Computed values

Task: estimate the PET-MAD-S 1.6 (machine-learned potential) result for a P dopant on a N site (P_N) (site 1 of 2) in Hf₅ScN₆ in No. 12 (substituted fraction x = 1/18).
Answer: substitution energy 3.16 eV

Task: estimate the PET-OMat-S (machine-learned potential) result for a Mn dopant on an Al site (Mn_Al) (next to 1 C and 3 N) in Al₆C₃N₂ in No. 166 (substituted fraction x = 1/24).
Answer: substitution energy 2.30 eV

Q: What does rSCAN give for a Na dopant on a Ca site (Na_Ca) in cubic antiperovskite Ca₃GeO in No. 221 (substituted fraction x = 1/24) (remark: doubtful: it includes the strain energy of another functional's geometry)?
A: The substitution energy is 0.84 eV.

Task: estimate the optB86b-vdW result for a Sb dopant on a P site (Sb_P) (site 2 of 4) in AlIn₇P₄As₄ in No. 8 (substituted fraction x = 1/12) (remark: doubtful: it includes the strain energy of another functional's geometry).
Answer: substitution energy 0.52 eV

Q: What does r2SCAN give for a N dopant on a C site (N_C) (next to 4 Si) in WHfSi₂C₄ in No. 156 (substituted fraction x = 1/16)?
A: The substitution energy is -1.14 eV.

Task: estimate the PET-OMat-S+D3(BJ) (machine-learned potential) result for a Br dopant on a S site (Br_S) (site 1 of 7) in Zr₂Hf₂S₇Se in No. 156 (substituted fraction x = 1/28).
Answer: substitution energy -0.12 eV

Task: estimate the r2SCAN+SOC result for a La dopant on an Y site (La_Y) (17-fold site) in Ga₈Ag₃Y₃ in No. 12 (substituted fraction x = 1/6) (remark: doubtful: it includes the strain energy of another functional's geometry).
Answer: substitution energy 0.03 eV

Task: estimate the r2SCAN result for a Sn dopant on a Bi site (Sn_Bi) in Bi₂RuLiO₆ in No. 14 (substituted fraction x = 1/8) (remark: not the ground state).
Answer: substitution energy -0.83 eV